First-principles data

## Au5Ag in P4/mmm, Mg substituting for Ag, 1 in 4
DFT (LDA) results
density of states within about 0.4 eV of the Fermi energy: 0.284 states/eV per atom

## Sr2Ga2Ge in C2/m, (010) surface, 8.4 Å film
DFT-HSE06 results
remark: doubtful: it includes the strain energy of another functional's geometry
surface energy γ: 0.74 J/m^2

## CaAl2Si2-type BaMg<sub>2</sub>As<sub>2</sub> (11-20) surface, 13.4 Å slab
DFT-HSE06 results
calculated VBM–CBM gap: 1.93 eV

## Ta2Mo2S3Se5 in Cm
r2SCAN+D3(BJ) results
V/N: 20.4 Å³ per atom

## RaI4 in P-1, (100) surface, 17.4 Å film
HISS results
calculated VBM–CBM gap: 2.79 eV

## Hf2Ga2Al in Fdd2, (100) surface, 7.0 Å film
HSE03 results
density of states within about 0.2 eV of the Fermi energy: 0.524 states/eV per atom

## IrCoPbO<sub>6</sub> in P312, neutral point defect O<sub>i</sub>, 27-atom supercell
HISS results
maximum site-projected spin moment: 1.286 μB

## ordered Hf<sub>0.5</sub>ZrTi<sub>0.5</sub>N in Amm2, point defect O<sub>N</sub> (next to 2 Hf, 2 Ti and 2 Zr), 1 out of 8
MACE-MPA-0 (machine-learned potential) results
substitution energy E<sub>sub</sub>: -1.58 eV

## Ni<sub>2</sub>CuGe<sub>4</sub> (10-11) surface in R-3m, 9.8 Å slab
BEEF-vdW results
density of states within about 0.2 eV of the Fermi energy: 0.337 states/eV per atom

## Heusler ZrAu<sub>2</sub>In, point defect Pt<sub>Au</sub>, 1 out of 16
DFT-HSE06 results
remark: doubtful
substitution energy E<sub>sub</sub>: -1.22 eV

## Hf9TiIn2 in P4/mmm, Zr substituting for Hf (site 2 of 4), 1 in 18
DFT-HSE06 results
density of states within about 0.4 eV of the Fermi energy: 0.804 states/eV per atom

## NbRh<sub>7</sub> in Fm-3m, neutral point defect V<sub>Nb</sub>, Nb-rich environment, 32 atoms per supercell
PET-OMat-S (machine-learned potential) results
formation energy E<sub>f</sub>: 2.70 eV